Simulation summary

[PBEsol] SrLaIr2Ga2 [P-3m1, trigonal], ruthenium at the iridium position, sublattice concentration 1/8: density of states N(E) averaged over approximately EF ± 0.4 eV = 0.564 states/eV per atom
[r²SCAN] Sr2ZnGa4Al3 [P-4m2], neutral Ga vacancy (site 3 of 3), 30-atom cell: density of states N(E) averaged over approximately EF ± 0.4 eV = 0.265 states/eV per atom
[PBEsol] MgZr2Ir3 [P4/mmm, tetragonal]: density of states N(E) averaged over approximately EF ± 0.4 eV = 0.520 states/eV per atom
[PBEsol] MoSn2O6 [P42/mnm]: density of states N(E) averaged over approximately EF ± 0.4 eV = 0.348 states/eV per atom, spin polarization around the Fermi energy = 24.36 %, maximum local spin moment = 0.607 μB
[OFR2] D022 NbPd3 [I4/mmm, tetragonal], silicon at the palladium position (site 1 of 2), with 6.67% silicon: density of states N(E) averaged over approximately EF ± 0.4 eV = 0.564 states/eV per atom
[PBEsol] Ca2AgGa3Al4 [C222, orthorhombic], silicon at the gallium position (4-fold site), sublattice concentration 1/9 (remark: doubtful: it relaxed to a cell whose proportions differ from the given one's by over 8%): density of states N(E) averaged over approximately EF ± 0.4 eV = 0.270 states/eV per atom
[vdW-DF-cx] Pt8PdCu2 [C2/m, monoclinic]: density of states N(E) averaged over approximately EF ± 0.4 eV = 1.184 states/eV per atom
[HISS] Mg3PdAl3Ge2 [P-62m], As substituting for Ge, 25% As: density of states N(E) averaged over approximately EF ± 0.4 eV = 0.121 states/eV per atom
[r²SCAN+SOC] Au3Zn5Cu3 [Cm, monoclinic]: density of states N(E) averaged over approximately EF ± 0.4 eV = 0.252 states/eV per atom
[r²SCAN] L12 VCo3, arsenic at the cobalt position, sublattice concentration 1/24: density of states N(E) averaged over approximately EF ± 0.4 eV = 0.766 states/eV per atom
[HSE06] Ru2GeSi [Fm-3m, cubic], neutral silicon vacancy, cell size N_atoms = 32: density of states N(E) averaged over approximately EF ± 0.4 eV = 0.210 states/eV per atom
[HSE06] Ti3TaAl2C2 [P3m1, trigonal]: density of states N(E) averaged over approximately EF ± 0.4 eV = 0.265 states/eV per atom
[HSE06] Ti6C2NO3 [C2/m], neutral C vacancy, 36-atom cell: density of states N(E) averaged over approximately EF ± 0.4 eV = 0.341 states/eV per atom
[PBEsol] Pt2Co2SiGe [P4mm, tetragonal], nickel at the cobalt position, with 12.5% nickel: density of states N(E) averaged over approximately EF ± 0.4 eV = 0.818 states/eV per atom, net magnetic moment of the simulation cell (spin only) = 0.000 μB, maximum local spin moment = 0.000 μB
[PBEsol] Hf2ZrPd9 [P4/mmm, tetragonal], neutral hydrogen in an interstitial position, cell size N_atoms = 24 (remark: doubtful: the average over energy may be far from the value at the Fermi level itself, and can even change the other way): density of states N(E) averaged over approximately EF ± 0.4 eV = 0.315 states/eV per atom
[rVV10] V-phase Sc2AlSi2: density of states N(E) averaged over approximately EF ± 0.4 eV = 0.393 states/eV per atom